Calculated properties

Q: What does LAK on r2SCAN geometries give for an O atom (bonded to 2 In and 1 Ga; 3.12 Å from the defect) at an O vacancy (charge 0; the missing O was bonded to 1 Ga and 2 Zn; nearest metals Zn at 1.4 Å, Zn at 1.6 Å, Ga at 1.6 Å, Zn at 3.5 Å and Ga at 3.6 Å) in amorphous InGaZnO4 of low density (5.24 g/cm³) (remark: such values missed their lab check; a learned potential made the glass)?
A: The oxygen-17 quadrupolar coupling C_Q is 4.19 MHz.